DFT results

- Ba₂Ga₆PdPt [R3̄m, #166], neutral Pt vacancy defect, calculated in a cell of 40 atoms: r²SCAN mean radial displacement of the defect's first coordination shell (positive outward) -0.140 Å, largest displacement magnitude among host-lattice atoms 0.178 Å
- GeC2N4 [Pn-3m]: TPSS heat of formation 0.3 eV/atom
- BrF₂K₃(100) surface [Immm, #71], t_film = 6.4 Å: GGA-PBEsol conduction band minimum below the vacuum level 1.4 eV
- ordered Mg₀.₂Zn₀.₂Cd₀.₆S₀.₂Te₀.₈ [Cc, #9]: HSE (remark: doubtful: it includes the strain energy of another functional's geometry) mixing enthalpy with respect to Imm2 Mg₂Cd₃STe₄ and Imm2 Zn₂Cd₃STe₄ 0.935 meV per atom
- NbSbTi(100) surface [I4mm, #107], t_film = 7.0 Å: vdW-DF3-opt2 vacuum work function 4.0 eV
- AgTe₂Tl₃(100) surface [P2₁/c, #14], t_film = 9.9 Å: HSE theoretical lowest direct bandgap 1.305 eV
- Au₂BaBiIn [I4̄m2, #119], Ga substituting for In, site fraction 1/5: r²SCAN substitution energy 0.3 eV
- ordered YSc₀.₅In₀.₅N₂ [Cmmm, #65], neutral N vacancy defect (next to 1 In, 1 Sc and 4 Y), calculated in a cell of 32 atoms: r²SCAN mean radial displacement of the defect's first coordination shell (positive outward) 0.047 Å, largest displacement magnitude among host-lattice atoms 0.181 Å
- CoFeNi₄ [Pmm2, #25], neutral Co vacancy defect, 36-atom cell, μi = μi(pure element): MACE-MPA-0 (machine-learned potential) ΔEf 1.6 eV
- F₆NaPtRb [P312, #149], neutral Ar in an interstitial position, 27-atom cell, μi = μi(pure element): PET-OMat-S (machine-learned potential) ΔEf 0.9 eV
- In₂N₃Sc [P3̄m1, #164]: HISS electron effective mass 0.21 m_0
- ordered CdS₀.₂₅Se₀.₇₅ [Pm, #6]: r²SCAN theoretical widest DOS gap near the Fermi level EF 1.163 eV, theoretical electronic gap between occupied and empty levels 1.163 eV
- AuAg [Pmma], (001) surface, 5.0 Å film: vdW-DF-cx D(E) averaged from about 0.2 eV below to about 0.2 eV above EF 0.240 states/eV per atom
- InPt₂Sn₃Sr₂(010) surface [Cm, #8], t_film = 11.1 Å: r²SCAN surface energy per unit area 0.9 J/m²
- AlGaSe₃ [R3c, #161], neutral Ga vacancy defect, calculated in a cell of 30 atoms: r²SCAN mean radial displacement of the defect's first coordination shell (positive outward) -0.034 Å, largest displacement magnitude among host-lattice atoms 0.171 Å
- Cu₅Na₈O₁₀ [Cm, #8]: LDA D(E) averaged from about 0.4 eV below to about 0.4 eV above EF 0.371 states/eV per atom, highest spin magnetic moment among all atomic sites 0.000 μB
- BeZnI4 [I222], Cu substituting for Zn, 1 in 8: DD-RSH-CAM (remark: doubtful) theoretical widest DOS gap near the Fermi level EF 4.756 eV
- delafossite copper indium oxide [R3̄m, #166], Mo substituting for Cu, site fraction 1/7: r²SCAN (remark: doubtful: two programs disagree under PBEsol) highest spin magnetic moment among all atomic sites 3.387 μB
- Li₄Nb₄O₇S [Cm, #8]: r²SCAN electron effective mass 2.22 m_0
- MnAuCuAl [F-43m], (110) surface, 6.5 Å film: PBEsol+DMFT maximum long-time d-shell magnetic moment in the paramagnetic phase 3.813 μB, largest equal-time local magnetic moment of any d shell 3.894 μB
- Sc3Ru2Au [P4/mmm], (101) surface, 12.3 Å film: LDA vacuum work function 3.7 eV
- Ag₂BInS₄ [I4̄, #82]: HSE theoretical lowest direct bandgap 2.409 eV, harmonic average of the effective mass of holes over crystal directions 0.760 m_0
- ordered In₀.₈Al₀.₂P₀.₄Sb₀.₆(010) surface [Imm2, #44], t_film = 6.6 Å: r2SCAN+D3(BJ) (remark: doubtful: it includes the strain energy of another functional's geometry) surface energy per unit area 0.7 J/m²
- NbW₄Zr [F4̄3m, #216], Hf substituting for Zr, site fraction 1/4: HSE substitution energy -0.1 eV